Calculated properties

Formula, System, Method, Remark, "Trap energy E_T − E_V for the +2/+1 transition, with E_V of 4H-SiC [eV]"
a C vacancy near the interface of SiO2 on the polar faces of 4H-SiC (model 3), "3.2 Å into the 4H-SiC from interface 2, the C face, (000-1), of 4H-SiC against SiO2, at a site bonded to 4 Si", TASK, one site in one model; a metastable level in HSE06; a nearby site is lower; a lower state of another sort isn't counted; the same calculation in HSE06 missed its lab check, 1.11